amorphous SiO₂ with 4.1 OH/nm², reaction [C2H3O2]* + Hf(MeCp)2Me(OMe) → Me* + [C2H3O2]Hf(MeCp)2(OMe) (Hf(MeCp)2Me(OMe) = methoxo(methyl)bis(methylcyclopentadienyl)hafnium) at a full inhibitor layer of acetic acid (bound by AcOH + OH* → C2H3O2* + H2O; 3.4 per nm²), less one molecule per cell,, supercell area of 1.45 nm² by ωB97M-V//r²SCAN+rVV10 (remark: not checked against measurements; one patch of a glass that a learned potential made; the separated products may be too high; the slab has a lower form) -> net reaction energy with reactants and products at infinite separation -0.64 eV